Computed values

Crystal	Symmetry	Method	Remark	Theoretical band-gap energy [eV]	lab value
Ag6HgBr8	Fm-3m	HSE06	-	1.96	-
ZrAl3C3	P6_3/mmc	r2SCAN	-	0.00	-
Hg3AsF6	P-31m	r2SCAN+rVV10	-	0.00	-
NaLi2ErI6	C2	HSE06	4f levels left out	4.27	-
1T-ZrS2	-	r2SCAN+rVV10	-	1.16	band gap 1.68 eV (C6, indirect)
Sr2AlSbO6	Fm-3m	HSE06	-	4.24	-
NaNbS2	P63/mmc	DD-RSH-CAM with spin-orbit coupling	-	1.16	-
rock-salt MgO	-	r2SCAN+U+rVV10	-	5.70	band gap 7.7 eV (rock salt)